Computed values

TiPtNiZn [I-4m2], neutral Pt vacancy, 32-atom cell
functional: r2SCAN+SOC
remark: doubtful: the average over energy may be far from the value at the Fermi level itself, and can even change the other way
density of states N(E) averaged over approximately E<sub>F</sub> ± 0.4 eV: 0.504 states/eV per atom